Within HSE06 hybrid DFT, N(i)[0] in hexagonal Zr3N2S [P6_3/mmc, #194] (48-atom cell, from the pure elements) (remark: doubtful: it includes the strain energy of another functional's geometry) is found to have a ΔEf of 2.05 eV. a tetragonal Ga2SbS4(1 0 0) slab [I4/m, #87] (7.2 Å film) was studied in AM05, where its D(E) averaged from about 0.2 eV below to about 0.2 eV above EF equals 0.678 states/eV per atom. Within r2SCAN+SOC, W(Nb) in cubic Nb2Ru6B [Fm-3m, #225] (1 in 8) (remark: doubtful: the average over energy may be far from the value at the Fermi level itself, and can even change the other way) is found to have a D(E) averaged from about 0.4 eV below to about 0.4 eV above EF of 0.636 states/eV per atom. Nb(Ti) in monoclinic TiSn3S5Se3 [Pm, #6] (1 in 4) was studied in r2SCAN+rVV10, where its calculated gap between the highest occupied and lowest unoccupied levels equals 0.000 eV. Within r2SCAN meta-GGA, Sb(Ti) in Ruddlesden–Popper Sr3Ti2O7 (1 in 8) is found to have an energy of substitution of 6.59 eV. W(Nb) in tetragonal NbIr [P4/mmm, #123] (6.25% W) was studied in vdW-DF-cx, where its D(E) averaged from about 0.4 eV below to about 0.4 eV above EF equals 0.802 states/eV per atom. Within r2SCAN meta-GGA, monoclinic C4N2H12Cl [P2_1/c, #14] is found to have a B0 of 13 GPa. Within r2SCAN meta-GGA, a neutral Ag vacancy (site 1 of 2) in CrAu12Ag3 [P4/mmm] (32-atom cell) is found to have a D(E) averaged from about 0.4 eV below to about 0.4 eV above EF of 0.328 states/eV per atom, a degree of spin polarisation around EF of 7.39 %, a total spin moment per cell of 8.934 μB and a maximum spin magnetic moment on a single atom of 4.005 μB. Within mBEEF, Ge substituting for Sb in Sc3Hf2Sb3 [P63/mcm] (1 in 12) is found to have a D(E) averaged from about 0.4 eV below to about 0.4 eV above EF of 0.642 states/eV per atom. Within r2SCAN+SOC, Al(B) in orthorhombic Pt3B [P222_1, #17] (1 in 8) (remark: doubtful: it includes the strain energy of another functional's geometry) is found to have an energy of substitution of 0.06 eV. Within PET-MAD-S 1.6 (machine-learned potential), C(i)[0] in tetragonal ordered Hf0.2Zr0.8C [I4/mmm, #139] (50-atom cell, from the pure elements) is found to have a ΔEf of 2.85 eV. Within DFT-LDA, tetragonal VPt [P4/mmm, #123] is found to have a D(E) averaged from about 0.2 eV below to about 0.2 eV above EF of 0.709 states/eV per atom and an average band velocity magnitude at EF of 4.541 10⁵ m/s. Within DFT (PBEsol), monoclinic Mg2Cd4S2TeSe3 [C2, #5] is found to have a cell volume per atom of 21.8 Å³ per atom. a monoclinic Ag2GeS3(0 1 0) slab [P2_1/c, #14] (9.7 Å film) was studied in TM (remark: doubtful: it includes the strain energy of another functional's geometry), where its surface energy σ equals 0.25 J/m². Ge2SbPTe6 [Pm] was studied in DFT-LDA (remark: doubtful: it includes the strain energy of another functional's geometry), where its ΔE_mix vs. P21/m GeSbTe3 and P21/m GePTe3 equals 9.665 meV atom⁻¹. Y(Ta) in trigonal TaB2 [P-3m1, #164] (1 in 18) was studied in SCAN+rVV10, where its D(E) averaged from about 0.4 eV below to about 0.4 eV above EF equals 0.296 states/eV per atom. a tetragonal V5CoPt4(1 1 0) slab [P4/mmm, #123] (7.5 Å film) was studied in vdW-DF3-opt2, where its D(E) averaged from about 0.2 eV below to about 0.2 eV above EF equals 1.307 states/eV per atom. Within DSH, BeZnTe2 [Cm] is found to have a calculated band gap of 2.73 eV. Within DFT (PBEsol), a monoclinic Be2ZnTe3(0 1 0) slab [Cc, #9] (6.1 Å film) is found to have an electron affinity of 4.07 eV. Within HSE06 hybrid DFT, A-type Y2O3 is found to have a calculated largest energy gap near the Fermi level of 5.747 eV and a calculated gap between the highest occupied and lowest unoccupied levels of 5.747 eV. As measured, Y2O3 (Ia-3) has a band gap of 5.6 eV (approximate value). a monoclinic LaBS3(1 0 0) slab [P2_1/m, #11] (10.0 Å film) was studied in HSE06 hybrid DFT, where its electron affinity equals 3.60 eV. Within DFT-LDA, orthorhombic Ta2NbWIr [Fmm2, #42] (remark: doubtful: it includes the strain energy of another functional's geometry) is found to have a ΔE_mix vs. I4/mmm Ta2W2Ir and I4/mmm Ta2Nb2Ir of -24.72 meV atom⁻¹. Within r2SCAN+D3(BJ), Bi substituting for Se (site 3 of 3) in WMoSSe3 [P2/m] (1 in 12) is found to have a length of lattice vector a of 5.664 Å, a b of 3.273 Å, a lattice constant c of 13.12 Å, a doped-site bond distance d_avg, averaged over the 3 nearest neighbours of 2.858 Å and a ΔV/V (per-atom volumes) of 2.081 %. monoclinic V4Mo5 [C2/m, #12] was studied in vdW-DF2, where its formation enthalpy equals -0.12 eV atom⁻¹.